NH$_3$* + Cl* -> NH$_2$* + HCl* on Al/Sc-terminated Al$_3$Sc (111) / r2SCAN+rVV10//rev-vdW-DF2 (remark: not checked against measurements) / surface reaction energy ΔE, each adsorbate in its own cell: 1.41 eV
β-gallium oxide (#12), point defect $\mathrm{C_{O}}$, charge -2, on the O site with 4 Ga at 1.87 to 2.07 Å, atom: O with 4 Ga at 1.81 to 2.32 Å, 2.8 Å from the defect / r2SCAN meta-GGA / O Bader charge q (ground state): -1.32 e / Δq$_{Bader}$(O) relative to the pristine bulk: -0.01 e